DFT results

With r²SCAN+U with HSE06's shift, we obtain for a-Si<sub>0.69</sub>Al<sub>0.25</sub>La<sub>0.06</sub>O<sub>0.651</sub>N<sub>0.796</sub> (remark: a learned potential made the glass) a calculated Tauc gap energy E<sub>T</sub> of 4.999 eV and a n at 633 nm of 1.864.

With r²SCAN + SOC, we obtain for LaFeIrGe2 [I-4m2] a magnetic anisotropy constant K of 3.56 MJ/m³ and a magneto-crystalline anisotropy energy E<sub>MCA</sub> of 2.1 meV per magnetic atom.